HISS gives CdZnSeTe(010) surface [Cc] (4.3 Å film) a conduction band minimum below the vacuum level of 3.10 eV.